DFT results

Al<sub>2</sub>AsB<sub>2</sub>N<sub>3</sub> (No. 156), at the lattice parameters of Al<sub>2</sub>B<sub>2</sub>N<sub>3</sub>P
functional: PBE
N(E) within ~0.2 eV of E<sub>F</sub>: 0.050 states/eV per atom